Computed values

optB86b-vdW predicts that TiTl2 in C2/m has an E_form of 0.35 eV atom⁻¹.
r2SCAN+rVV10 predicts that IrMo5Te8 in P1 (spin-unpolarized) has an E_form of -0.31 eV atom⁻¹.
r²SCAN predicts that MgS4Zn3 in I4/mmm has an E_form of -0.92 eV atom⁻¹.
r²SCAN gives GaH2Nb10Sn7V14 in Pmm2 an E_form of -0.16 eV atom⁻¹.
r²SCAN predicts that Ba2Li2O3 in I4/mmm has an E_form of -2.22 eV atom⁻¹.
r2SCAN+rVV10 gives Hg2Te5Zn3 in P3221 an E_form of -0.28 eV atom⁻¹.
r2SCAN+rVV10 gives Ge3S5 in C2/c an E_form of -0.35 eV atom⁻¹.
r2SCAN+U predicts that GaTi3O6 in Pna21 has an E_form of -2.91 eV atom⁻¹.
r²SCAN gives MnOs6Tc in P-6m2 an E_form of -0.01 eV atom⁻¹.
r²SCAN gives Fe6GaGe in P-6m2 an E_form of -0.07 eV atom⁻¹.
r²SCAN gives MgHfZn2 in P3m1 an E_form of -0.19 eV atom⁻¹.
HSE06 predicts that Ba2NbMoO6 in R-3m has an E_form of -2.73 eV atom⁻¹.